{"compound": "La₃GeS₂", "space_group": "P3̄m1, No. 164", "method": "GGA-PBEsol", "enthalpy of formation [eV atom⁻¹]": -1.75}
{"compound": "CoNi₂Sn₄", "space_group": "C2/m, No. 12", "method": "SevenNet-0 (machine-learned potential)", "enthalpy of formation [eV atom⁻¹]": -0.21}
{"compound": "LaLuRh5B4", "space_group": "Fmm2", "method": "LDA", "remark": "doubtful: it includes the strain energy of another functional's geometry", "enthalpy of formation [eV atom⁻¹]": -0.68}
{"compound": "Ba₃Mg₆CuAg₂In₃", "space_group": "Fmm2, No. 42", "method": "r²SCAN", "remark": "doubtful: it includes the strain energy of another functional's geometry", "enthalpy of formation [eV atom⁻¹]": -0.25}
{"compound": "Mg₂Rh", "space_group": "Cmcm, No. 63", "method": "GGA-PBEsol", "enthalpy of formation [eV atom⁻¹]": -0.34}
{"compound": "Ag5Cu3", "space_group": "I4mm", "method": "HSE", "remark": "doubtful: it includes the strain energy of another functional's geometry", "enthalpy of formation [eV atom⁻¹]": 0.06}
{"compound": "Ni₄Au₃In₃", "space_group": "P2/m, No. 10", "method": "HSE", "enthalpy of formation [eV atom⁻¹]": -0.07}
{"compound": "CaScNi2Al4", "space_group": "Amm2", "method": "HSE", "remark": "doubtful: it includes the strain energy of another functional's geometry", "enthalpy of formation [eV atom⁻¹]": -0.57}
{"compound": "NaAlI4", "space_group": "I-4", "method": "PET-OMAD-S (machine-learned potential)", "remark": "doubtful: it relaxed to a cell whose proportions differ from the given one's by over 8%", "enthalpy of formation [eV atom⁻¹]": -1.00}
{"compound": "RbMnVCl6", "space_group": "P312", "method": "r²SCAN", "enthalpy of formation [eV atom⁻¹]": -1.77}
{"compound": "Ba₂Sr₃Pd", "space_group": "Immm, No. 71", "method": "r²SCAN", "enthalpy of formation [eV atom⁻¹]": -0.23}
{"compound": "Li₂TlCl₃", "space_group": "Immm, No. 71", "method": "PET-OMat-S (machine-learned potential)", "enthalpy of formation [eV atom⁻¹]": -1.69}